{"formula": "trigonal Cl6 La1 Li1 Pb1", "sg": "P-31c", "xc": "r²SCAN+rVV10", "average volume of lithium atoms by Bader partitioning [Å3]": 3.7, "average volume of lead atoms by Bader partitioning [Å3]": 24.3, "average volume of lanthanum atoms by Bader partitioning [Å3]": 20.9, "average volume of chlorine atoms by Bader partitioning [Å3]": 33.4}